Computed values

clean Si(001)-(2×1) surface, band of the symmetric stretch of H bonded to Ge and Si (one mode per cell) at the reacting site after the step Ge2H6(g) → Ge2H5* + H* (at the two atoms of one dimer (bare Ge and bare Ge)), 2.4 nm² supercell / r²SCAN+rVV10 (remark: the product may have lower forms) / share of the named motion in the band: 80 %
bare monoclinic HfO2(001), Cl atom (bonded to Ti, and to Hf of the surface) of intact adsorbed TiCl4, coverage 0.95 per nm² / r²SCAN ΔSCF on r²SCAN+rVV10 geometries (remark: its lab check passed, but had no case like this; the surface is metastable, as it has a lower form; at best metastable, as a reacted form is lower) / core-level Cl 2p3/2 binding energy (from the vacuum level of the adsorbate-free surface, calibrated to one measured line): 204.91 eV